First-principles data

crystal; space group; system; functional; EB referred to the Fermi level [eV]; core-level shift (CLS) [eV]; initial-state term of the binding energy shift ΔEB [eV]; final-state contribution to the core-level shift [eV]
cubic Ga₄As₃N; P-43m, #215; Ga 2p core level, reference: gallium, in space group 64; r2SCAN; 1116.55; 0.15; -0.29; 0.44
orthorhombic ZrFeP; Pnma, #62; P 2p core level, reference: CoP, in space group 62; r2SCAN; 129.09; -0.41; -0.72; 0.31
hexagonal TaSi₂; -; Ta 4f core level, reference: tantalum, in space group 229; r2SCAN; 22.42; 0.82; 0.68; 0.14
α-Pt₂Si; -; Pt 4f core level, reference: platinum, in space group 225; r2SCAN; 72.43; 1.36; 0.76; 0.60